DFT results

Within PET-MAD (a learned potential), Ge hopping along O-Si⁴⁺-O at a Si(110)/SiO2 interface, model A (around 19: Si-O-Si 139° and 147°) at -0.1% strain is found to have a defect formation energy E_form, taking the atom in crystalline silicon as the reference of 4.69 eV and an energy barrier for the hop of 0 eV.